Computed values

formula	symmetry	case	functional	remark	result
Co2PtCu4	Imm2	-	r2SCAN	-	density of electronic states g(E) within roughly 0.2 eV on either side of the Fermi level 0.607 states/eV per atom; degree of spin polarisation around E_F -53.64 %; maximum spin magnetic moment on a single atom 2.075 μ_B
tetragonal chromium monoboride	I4_1/amd, No. 141	pressurized to 15 GPa	LDA	-	density of electronic states g(E) within roughly 0.2 eV on either side of the Fermi level 0.499 states/eV per atom
CaAu4Hg2	I4/mmm	-	PBEsol	-	density of electronic states g(E) within roughly 0.2 eV on either side of the Fermi level 0.274 states/eV per atom
hexagonal ZrPo	P6_3/mmc, No. 194	ε_[1-100] = +1.5%, uniaxial	r2SCAN	-	density of electronic states g(E) within roughly 0.2 eV on either side of the Fermi level 0.349 states/eV per atom; E_strained − E_unstrained 1.350 meV/atom; uniaxial stress (+ tensile, − compressive) 1.105 GPa
tetragonal Cu3Sn	I4/mmm, No. 139	-	AM05	-	density of electronic states g(E) within roughly 0.2 eV on either side of the Fermi level 0.234 states/eV per atom; average Fermi velocity 9.450 10⁵ m/s
tetragonal Nb4CrFe3	P4/mmm, No. 123	-	r2SCAN	-	density of electronic states g(E) within roughly 0.2 eV on either side of the Fermi level 0.777 states/eV per atom; degree of spin polarisation around E_F 27.76 %; maximum spin magnetic moment on a single atom 2.007 μ_B
trigonal Au2AgCu2In	P3m1, No. 156	-	LDA	-	density of electronic states g(E) within roughly 0.2 eV on either side of the Fermi level 0.292 states/eV per atom
Zr3C	P6322	-	LDA	doubtful: the average over energy may be far from the value at the Fermi level itself, and can even change the other way	density of electronic states g(E) within roughly 0.2 eV on either side of the Fermi level 0.979 states/eV per atom
orthorhombic CoNiFeCu	Pmm2, No. 25	(001) in-plane biaxial strain of +3%	PBEsol	-	density of electronic states g(E) within roughly 0.2 eV on either side of the Fermi level 0.833 states/eV per atom; degree of spin polarisation around E_F -57.57 %; maximum spin magnetic moment on a single atom 2.580 μ_B; E_strained − E_unstrained 21.52 meV/atom; ⟨σ_∥⟩ (tension positive) 10.25 GPa
Cd3SnSeTe3	R3m	on the lattice of Mg3SnSeTe3	optB88-vdW	-	density of electronic states g(E) within roughly 0.2 eV on either side of the Fermi level 0.201 states/eV per atom
cubic VCo	Pm-3m, No. 221	ε_[111] = +1.5%, uniaxial	v2-sregTM	-	density of electronic states g(E) within roughly 0.2 eV on either side of the Fermi level 0.669 states/eV per atom; average Fermi velocity 3.002 10⁵ m/s; degree of spin polarisation around E_F 65.10 %; maximum spin magnetic moment on a single atom 1.336 μ_B
cubic LaPb	Pm-3m, No. 221	cell parameters taken from LaIn	WC	-	density of electronic states g(E) within roughly 0.2 eV on either side of the Fermi level 1.392 states/eV per atom; average Fermi velocity 3.985 10⁵ m/s; single-crystal elastic constant C11 8.47 GPa; single-crystal elastic constant C12 94.84 GPa; single-crystal elastic constant C44 0.69 GPa
cubic ScOs2	Fd-3m, No. 227	-	PBEsol	-	density of electronic states g(E) within roughly 0.2 eV on either side of the Fermi level 0.970 states/eV per atom; isotropic shear modulus μ (Hill approximation) 48.87 GPa; Hill Young's modulus E_H 137.7 GPa; single-crystal elastic constant C11 275.8 GPa; single-crystal elastic constant C12 238.9 GPa; single-crystal elastic constant C44 91.59 GPa
tetragonal Hf4Fe3Ir	P4/mmm, No. 123	-	HSE12s	-	density of electronic states g(E) within roughly 0.2 eV on either side of the Fermi level 0.670 states/eV per atom; maximum spin magnetic moment on a single atom 3.396 μ_B
tetragonal copper monotelluride	P4_2/mnm, No. 136	-	PBEsol	-	density of electronic states g(E) within roughly 0.2 eV on either side of the Fermi level 0.805 states/eV per atom
cubic InCuSb	F-43m, No. 216	-	PBEsol	-	density of electronic states g(E) within roughly 0.2 eV on either side of the Fermi level 0.436 states/eV per atom
In2SnSTe2	P3m1	-	PBEsol	doubtful	density of electronic states g(E) within roughly 0.2 eV on either side of the Fermi level 0.453 states/eV per atom
hexagonal Y8Pd	P-62m, No. 189	-	HSE06	-	density of electronic states g(E) within roughly 0.2 eV on either side of the Fermi level 0.908 states/eV per atom
2H-TaSe2	P63/mmc	+1.2% uniaxial strain along [1-100]	rev-vdW-DF2	-	density of electronic states g(E) within roughly 0.2 eV on either side of the Fermi level 0.824 states/eV per atom
tetragonal WCo4Al3	I4/mmm, No. 139	-	PBEsol	-	density of electronic states g(E) within roughly 0.2 eV on either side of the Fermi level 0.494 states/eV per atom; degree of spin polarisation around E_F 21.50 %; isotropic shear modulus μ (Hill approximation) 108.0 GPa; Hill Young's modulus E_H 276.3 GPa; single-crystal elastic constant C11 379.4 GPa; single-crystal elastic constant C12 90.13 GPa
CrPt7	I4/mmm	+3% uniaxial strain along [001]	r2SCAN	-	density of electronic states g(E) within roughly 0.2 eV on either side of the Fermi level 1.342 states/eV per atom; degree of spin polarisation around E_F 33.96 %; maximum spin magnetic moment on a single atom 3.163 μ_B; uniaxial stress (+ tensile, − compressive) 5.389 GPa
orthorhombic Ti2Mn3Al	Cmmm, No. 65	-	PBEsol	-	density of electronic states g(E) within roughly 0.2 eV on either side of the Fermi level 0.815 states/eV per atom; degree of spin polarisation around E_F -57.71 %; maximum spin magnetic moment on a single atom 1.477 μ_B
monoclinic In4STe5	C2/m, No. 12	-	optB88-vdW	-	density of electronic states g(E) within roughly 0.2 eV on either side of the Fermi level 0.429 states/eV per atom
tetragonal PdIn6	P4/mmm, No. 123	-	LDA	-	density of electronic states g(E) within roughly 0.2 eV on either side of the Fermi level 0.489 states/eV per atom
RhAgNiAl5	P3m1	at 2 GPa	r2SCAN	-	density of electronic states g(E) within roughly 0.2 eV on either side of the Fermi level 0.215 states/eV per atom
hexagonal UNi2Al3	P6/mmm, No. 191	-	r2SCAN	not the ground state	density of electronic states g(E) within roughly 0.2 eV on either side of the Fermi level 0.680 states/eV per atom; degree of spin polarisation around E_F 41.69 %; maximum spin magnetic moment on a single atom 2.264 μ_B
CuFe3PtNi	Pmm2	at 2.5 GPa	PBEsol	-	density of electronic states g(E) within roughly 0.2 eV on either side of the Fermi level 0.679 states/eV per atom; degree of spin polarisation around E_F -47.40 %; maximum spin magnetic moment on a single atom 2.681 μ_B
trigonal Rh3Zn2Sb	P-3m1, No. 164	ε_[11-20] = -1.6%, uniaxial	r2SCAN	-	density of electronic states g(E) within roughly 0.2 eV on either side of the Fermi level 0.381 states/eV per atom
HfSSe	P63mc	on the lattice of ReSSe	r2SCAN+rVV10	-	density of electronic states g(E) within roughly 0.2 eV on either side of the Fermi level 0.702 states/eV per atom
1T-titanium diselenide	-	-	LDA	-	density of electronic states g(E) within roughly 0.2 eV on either side of the Fermi level 0.339 states/eV per atom; average Fermi velocity 3.629 10⁵ m/s
monoclinic TiNi5	C2/m, No. 12	-	HSEsol	-	density of electronic states g(E) within roughly 0.2 eV on either side of the Fermi level 0.483 states/eV per atom
tetragonal Ti4TaC5	I4/m, No. 87	cell parameters taken from Zr4TaC5	revTPSS	-	density of electronic states g(E) within roughly 0.2 eV on either side of the Fermi level 0.268 states/eV per atom